Calculated properties

With harmonic transition-state theory on RPBE//rev-vdW-DF2, we obtain for the CH3NH2* fragmentation step giving CH3* + NH2* on an Al3Sc(111) slab with an Al/Sc mixed termination a log10 of the forward rate constant in s⁻¹ at 200 °C of -6.7, a log10 of the forward rate constant in s⁻¹ at 300 °C of -3.1, a log10 of the forward rate constant in s⁻¹ at 400 °C of -0.7, a log10 kb (s⁻¹ per site, unit coverages) at 300 °C of -6.8 and a log10 of the reactive sticking coefficient at 300 °C of -14.3.

With PBE0-D3(BJ) on r2SCAN+rVV10 geometries, we obtain for the reaction Si-N + HF → Si-F + H-N of one molecule with one Si-N bond in hydrogenated amorphous silicon carbonitride (a-SiCN:H, 39 at.% H, Si36N22C28H54 cell) (for one typical Si–N bond of length 1.77 Å, Si bound to 1 N and 3 C, departing N bound to 3 Si, Si–N–Si angles of 113° and 119° to this bond) (remark: barely checked against measurements; the glass is a bond-switching model; probably about 0.2 eV too low, to judge by coupled cluster on molecules; the highest of 2 saddles) a transition-state energy relative to the gas-phase molecule and pristine glass of 1.00 eV and a barrier height from the molecule's lowest-energy configuration adjacent to the bond of 1.51 eV.

Calculations on dicobalt hexacarbonyl tert-butylacetylene adsorbed on fluorinated monoclinic ZrO2(-111), with 18.0 F per nm² (associative (non-dissociative) adsorption at 0.75 nm⁻²) with r2SCAN+rVV10 (remark: not checked against measurements; the surface is metastable, as it has a lower form) yield an adsorption energy, defined as E(adsorbate/surface) − E(surface) − E(free adsorbate) of -0.94 eV.

With r2SCAN+rVV10 + transition-state theory with a kT/h prefactor, we obtain for a regular Al-O bond near the interface of Al2O3 on GaN(0001) (1.6 Å into the amorphous Al2O3 from interface 1, the Ga face, (0001), of GaN against Al2O3, total charge 0, reaction: Al-O + H2O → Al-OH + H-O) (remark: one path at one site in one model; the bonds that change differ from those named; a higher saddle may be missing; more than one step, with one saddle converged; not checked against measurements) a log10(kf/s⁻¹) with zero-point energy correction at 125 °C of -0.3, a log10(kf/s⁻¹) with zero-point energy correction at 400 °C of 5.3, a log10 kr (s⁻¹, ZPE-corrected, T = 125 °C) of 5.9 and a log10 kr (s⁻¹, ZPE-corrected, T = 400 °C) of 9.0.

Calculations on a H-for-As substitution (HAs) in zincblende gallium arsenide (charge state -2, H relaxed off-center, resembling an interstitial–vacancy pair) with GGA-PBEsol (remark: from a small supercell, whose images affect the defect strongly; rough, as an atom is too loosely held to be harmonic; rough, as it relaxed to another structure than r2SCAN's; that move may be an artifact of one k-point; rough, as its distortion may be an artifact of one k-point) yield a longitudinal spring constant between hydrogen and its nearest gallium atom among the neighbors of its relaxed and initial positions of 8.8 eV/Å², a longitudinal force constant between H and the 2nd nearest of the Ga atoms neighboring it or its starting site of -0.2 eV/Å², a H–Ga stretching force constant for the 3rd nearest Ga among the neighbors of H and of its initial site of 0.2 eV/Å², a stretching constant k(H–Ga) for the 4th nearest Ga among atoms neighboring H or its starting site of -0.1 eV/Å² and a longitudinal spring constant between hydrogen and its nearest arsenic atom among the neighbors of its relaxed and initial positions of 0.6 eV/Å².

With ωB97M-V//r2SCAN+rVV10, we obtain for the reaction OH* + HexSH → C6H13S* + H2O (HexSH = hexanethiol) on methylated amorphous SiO2 (a model of SiOCH), with 2.8 Si-CH3 and 1.4 OH per nm² (1.45 nm² cell) (remark: r2SCAN+rVV10 missed its lab check on barriers; one patch of a glass that a learned potential made; the slab may have a lower form) a ΔE‡ (from the adsorbed state) of 1.86 eV and a transition-state energy relative to the separated reactants of 0.94 eV.

With r²SCAN, we obtain for Mn at the Σ5 symmetric tilt grain boundary on the (310) plane with [001] tilt axis in fcc Cu (replacing Cu at the most open boundary site, coverage of one solute atom per 0.81 nm²) (remark: this method missed its lab check) a solute binding energy relative to a substitutional site in bulk Cu, negative if bound of -0.56 eV.

With B3LYP-D4/C-PCM with 12 explicit outer waters, we obtain for aqueous [CdCl2(OH)(H2O)2]⁻ (trigonal bipyramidal, singlet) an average Cd–Cl bond length of 2.548 Å, an average Cd–O distance to the hydroxo ligands of 2.184 Å, a mean cadmium–oxygen distance for inner-sphere water ligands of 2.425 Å, a number of hydrogen bonds donated to outer-sphere water molecules of 5 and a H-bond count with outer waters (solute as acceptor) of 8.

With r²SCAN, we obtain for a N-for-Si substitution (NSi) in zincblende GeSi (ordered alloy, ground-state structure in each charge state) (remark: not checked against measurements) a triply degenerate eigenvalue of the elastic dipole tensor (q = +1, EF = Ev, > 0 for dilatation of the crystal) of -10.6 eV.

Calculations on gaseous MoO2F (name: fluorodioxomolybdenum) with ωB97X-D3(BJ) yield a Hirshfeld charge of the molybdenum atom of 0.96 e, a Hirshfeld charge on each O atom of -0.34 e, a Hirshfeld charge of the fluorine atom of -0.27 e, a Hirshfeld ρs(Mo) of 0.94, a Hirshfeld spin population per O atom of 0.03 and a Hirshfeld ρs(F) of 0.01.

With DD-PBE0 on HSE06 geometries, we obtain for interstitial Ti in wurtzite GaN (P63mc) (charge +2, spin 1, about C3v symmetry, nucleus: Ti with 6 N at 2.12 to 2.34 Å and 6 Ga at 2.34 to 2.65 Å, part of the defect and with the most spin) (remark: not checked against measurements) a CQ(⁴⁷Ti) of 36.7 MHz.

Calculations on antipolar orthorhombic (Pbca) Hf0.5Zr0.5O2 doped with 6.25 cat.% Y, charge-compensated by oxygen vacancies on 1.56% of the O sites (epitaxially strained to the (111) plane of the polar phase at -1% biaxial strain, in its own lowest-energy orientation, single Hf15Zr15Y2O63 SQS) with LDA (remark: not checked against measurements) yield an energy difference from the polar Pca2_1 film, E − E_film(Pca2_1) of -12.0 meV per formula unit.

With LDA on r2SCAN+rVV10 geometries, we obtain for a short-circuited RuO2(101)/ZnO(0001)/RuO2(101) capacitor with a wurtzite film and O-terminated electrodes (8 cation planes thick, rutile RuO2 strained to fit the film, abrupt single-domain model) (remark: the same calculation in HSE06 missed its lab check; carriers spilled into the film in r2SCAN+rVV10, so barriers and fields reflect a pinned band edge, not the interface) a Schottky barrier for electrons ΦBn (P away from the contact) of 0.51 eV, a φBn at the interface where P points from the film into the electrode of -0.57 eV, a hole barrier Φh at the interface with negative bound polarization charge of 0.25 eV and a φBp at the interface where P points from the film into the electrode of 1.34 eV.

Calculations on a pair of neutral V and Hg atoms in vacuum (lowest state found, referenced to the free atoms) with scalar-relativistic r2SCAN (remark: not checked against measurements; r2SCAN's free V atom has a configuration that isn't the lowest in CCSD(T)) yield an interaction potential at an internuclear distance of 1.6 Å of 14.81 eV, an interaction potential at an internuclear distance of 1.8 Å of 6.507 eV, an interaction potential at an internuclear distance of 2 Å of 2.638 eV, an interaction potential at an internuclear distance of 2.2 Å of 0.849 eV, an interaction potential at an internuclear distance of 2.4 Å of 0.006 eV and an interaction potential at an internuclear distance of 2.6 Å of -0.323 eV.

Calculations on 3-hexyne adsorbed on bare Ru(0001) (1.01 nm² cell) with r2SCAN+rVV10 yield an energy of molecular adsorption, with negative values meaning bound of -3.57 eV.

With r2SCAN+rVV10, we obtain for wurtzite-type Al0.67Sc0.33N with indium substituted on 4.17% of the cation sites (cell and ions relaxed to zero stress, one Al30Sc16In2N48 SQS cell, single ferroelectric domain) (remark: not checked against measurements) an elastic modulus C11 of 305 GPa, an elastic modulus C12 of 150 GPa, an elastic modulus C13 of 133 GPa, an elastic modulus C33 of 206 GPa and an elastic modulus C44 of 99 GPa.